Bi3AuO7 (C2221), 197Au Mössbauer spectrum / r2SCAN / QS(Au): 1.04 mm/s / EFG Vzz (Au): 9.73 ×10²¹ V/m² / asymmetry parameter η of the Au EFG tensor: 0.17
Be2SeS (P-4m2) / r2SCAN / largest linear electro-optic coefficient: 0.30 pm/V / maximum electro-optic figure of merit n³r: 3.61 pm/V / maximum n³r/ε with ε along the applied field: 0.49 pm/V
Y2Co(SO4)2(TeO3)2 (P-1), T/K = 300 / r2SCAN+U / four-phonon percentage of the total scattering rate of heat-carrying phonons: 8 / percentage of lattice thermal conductivity from wave-like tunnelling: 14
Rb5AuOBr2 (Cmcm) / r2SCAN+rVV10 / EFG Vzz (Au): -6.97 ×10²¹ V/m² / asymmetry parameter η of the Au EFG tensor: 0.19 / Au NQCC (absolute value): 92.1 MHz / position of the highest-frequency peak in the gold NQR spectrum: 46.4 MHz
ZnPS3/PbI2 heterobilayer / r2SCAN+rVV10 with HSE06 band edges (remark: this method failed a lab check: barrier for holes) / valence band offset ΔEv (positive if lower in ZnPS3): -0.001 eV
gillespite-type CaCrSi4O10, T/K = 300 / r2SCAN+U / frequency below which phonons contribute 90% of κL in 100 nm grains: 409 cm-1
Na2CrZrSe4 (P2/m) / r2SCAN + SOC / Cr orbital moment for magnetization along the b axis: -0.005 μ_B / Zr orbital moment for magnetization along the b axis: -0.019 μ_B / m_orb(Cr) for M ∥ [1 0 0.86]: -0.005 μ_B / m_orb(Zr) for M ∥ [1 0 0.86]: -0.012 μ_B
NiP2O7 (P21) / r2SCAN+U / rms displacement u_rms of Ni along [100] at T = 298 K: 0.056 Å / u_rms(Ni) along b at 298 K: 0.059 Å / rms displacement of Ni along c at 298 K: 0.059 Å / rms displacement u_rms of P along [100] at T = 298 K: 0.061 Å / u_rms(P) along b at 298 K: 0.066 Å / rms displacement of P along c at 298 K: 0.065 Å
Mg3P2 (Ia-3), T/K = 300 / r2SCAN / frequency at 50% cumulative lattice thermal conductivity: 56 cm-1 / frequency at 90% cumulative lattice thermal conductivity: 133 cm-1
Hf2FeCo2IrAl2 (P-4m2) / r2SCAN / EFG Vzz (Hf): 5.74 ×10²¹ V/m² / Hf NQCC (absolute value): 467 MHz / position of the highest-frequency peak in the hafnium NQR spectrum: 93.7 MHz
Ba3Mg2Sb4 (C2/m), holes / r2SCAN + SOC (remark: The undoped crystal's own electrons and holes change the coefficient by 10 μV/K or more up to 10²⁰ per cm³ at 300 K, up to 10²⁰ at 600 K and up to 10²⁰ at 900 K, and the second set's often at heavier doping and lower temperature too. Those values, of which some even have their sign reversed, hang on the overlap, and on giving electrons and holes the same relaxation time. r2SCAN can close a real gap. HSE06 gives these bands no gap) / thermopower at 900 K for a doping level of 1e+20 cm⁻³: -4 uV/K
Fe6Al5Ge (P2/m) / r2SCAN / C46: 2.7 GPa
rhombohedral In2O3, Sn(In), defect formation energy minimized over growth conditions / r2SCAN with HSE06 band edges (remark: further charges may be stable; Its formation energy is below zero at every Fermi level, so either the crystal takes up this defect in bulk, or a competing phase that would limit it isn't listed) / formation energy with the Fermi level at midgap: -1.78 eV
BaAuAl6 (P4/mmm) / r2SCAN / EFG Vzz (Au): 6.06 ×10²¹ V/m² / asymmetry parameter η of the Au EFG tensor: 0.00 / Au NQCC (absolute value): 80.1 MHz / position of the highest-frequency peak in the gold NQR spectrum: 40.1 MHz
BaPd4SbAs2 (P4/mmm) / r2SCAN / G-modulus: 23.5 GPa / E-modulus: 65.1 GPa / Poisson ratio (ν): 0.38 / universal anisotropic index: 0.52
LaIrIn4 (Cmcm) / r2SCAN / EFG Vzz (Ir): 7.49 ×10²¹ V/m² / asymmetry parameter η of the Ir EFG tensor: 0.51
ZnS (P3m1), free holes / HSE06 + SOC / thermopower at 900 K for a doping level of 1e+18 cm⁻³: 720 uV/K / thermopower at 900 K for a doping level of 1e+19 cm⁻³: 522 uV/K / thermopower at 900 K for a doping level of 1e+20 cm⁻³: 327 uV/K / thermopower at 900 K for a doping level of 1e+21 cm⁻³: 150 uV/K
Cu2InAlSe4 (I-4) / GW (G0W0 from r2SCAN) / computed smallest valence-to-conduction band separation at the same k-point: 1.48 eV / computed Eg (with SOC): 1.45 eV / computed minimum vertical band gap in the presence of SOC: 1.45 eV
ScTiAu4Al2 (P4/mmm) / r2SCAN / EFG Vzz (Au): 1.96 ×10²¹ V/m² / asymmetry parameter η of the Au EFG tensor: 0.88 / Au NQCC (absolute value): 25.9 MHz / position of the highest-frequency peak in the gold NQR spectrum: 14.5 MHz
Mn(SO4)2 (P-1) / r2SCAN+U+rVV10 / closest S–O contact distance: 1.41 Å / closest Mn–O contact distance: 1.87 Å
BaMgP2O7 (P21/c), T/K = 300 / r2SCAN / lattice thermal conductivity along the b axis: 1.9 W/(m K) / lattice thermal conductivity along the c axis: 1.1 W/(m K)
α-B, B(i), defect formation energy minimized over growth conditions / r2SCAN with HSE06 band edges (remark: further charges may be stable) / formation energy at the VBM for charge state +1: 2.98 eV / formation energy at the VBM for charge state 0: 4.03 eV / formation energy at the VBM for charge state -1: 5.64 eV / formation energy at the VBM for charge state -2: 8.27 eV
Bi2Ge3Se6 (R3m), mobile electrons / HSE06 + SOC / maximum PF/τ at 300 K: 0.14 ×10¹⁰ W/(m K² s) / maximum PF/τ at 600 K: 1.7 ×10¹⁰ W/(m K² s) / maximum PF/τ at 900 K: 2.6 ×10¹⁰ W/(m K² s)
BaCa2Ag (P4/mmm) / r2SCAN / net magnetization: 0.0 μ_B/atom
57R-SiC, mobile electrons / r2SCAN + SOC / maximum PF/τ at 600 K: 28 ×10¹⁰ W/(m K² s) / maximum PF/τ at 900 K: 52 ×10¹⁰ W/(m K² s)
Pd2IrTe6 (P-31m), 193Ir Mössbauer spectrum / r2SCAN+rVV10 / QS(Ir): 1.15 mm/s / EFG Vzz (Ir): 7.43 ×10²¹ V/m² / asymmetry parameter η of the Ir EFG tensor: 0.00
AuSeO4 (P-1), T/K = 300 / r2SCAN+rVV10 / median heat-carrier MFP: 7.9 nm / κ-weighted median phonon relaxation time: 5.5 ps
Sr2TaVO6 (P21/c) / r2SCAN+U / EFG Vzz (Sr): -1.68 ×10²¹ V/m² / asymmetry parameter η of the Sr EFG tensor: 0.26 / Sr NQCC (absolute value): 12.4 MHz / position of the highest-frequency peak in the strontium NQR spectrum: 2.06 MHz / EFG Vzz (Ta): -11.5 ×10²¹ V/m² / asymmetry parameter η of the Ta EFG tensor: 0.54
a-Ti0.8Ga0.2O1.9 gate dielectric on GaAs / r2SCAN (remark: a learned potential made the glass; this method failed its lab check) / dielectric layer mass density: 3.468 g/cm^3 / electronic dielectric constant of the gate insulator: 4.238
V on an In2AsP (001) substrate / r2SCAN with HSE06 band edges (remark: this method failed a lab check: a barrier's change between two contacts on one III–V crystal; this method failed a lab check: a barrier's change between two nitrides or other such compounds on Si or Ge) / Ec − EF at the interface: 0.15 eV / EF − Ev at the interface: 0.60 eV
A-type Y2O3 (P-3m1) / r2SCAN / effective mass of the hole polaron: 2.4 m0
BaPdIrO6 (P312), 193Ir Mössbauer spectrum / r2SCAN / QS(Ir): 1.64 mm/s / EFG Vzz (Ir): 10.6 ×10²¹ V/m² / asymmetry parameter η of the Ir EFG tensor: 0.00